DFT results

| formula | space group | method | electric field gradient Vzz at Li [×10²¹ V/m²] | lithium electric field gradient (EFG) asymmetry parameter | Li NQCC (absolute value) [MHz] | maximum lithium nuclear quadrupole resonance (NQR) frequency [MHz] | electric field gradient Vzz at Sn [×10²¹ V/m²] | tin electric field gradient (EFG) asymmetry parameter |
|---|---|---|---|---|---|---|---|---|
| LiMn2SnO6 | #1 | r2SCAN+U | 0.092 | 0.90 | 0.089 | 0.050 | 7.95 | 0.18 |